Calculations on a surface Hf atom (bonded to 4 O and 2 F, and to As of the adsorbate; 1.0 Å below the adsorbate-free surface's top heavy atom) beside intact adsorbed AsH3 on fluorine-terminated m-HfO2(001) with a bridging F density of 7.6 nm⁻² (adsorption density 0.95 nm⁻²) with r²SCAN+rVV10 (remark: one of several forms of this termination; the surface is metastable, as it has a lower form) yield a shortest Hf–O bond length of 1.94 Å, a d_max(Hf–O) of 2.22 Å, a shortest Hf–F bond length of 2.10 Å, a d_max(Hf–F) of 2.16 Å and a substrate–adsorbate bond distance d(Hf–As) of 2.94 Å.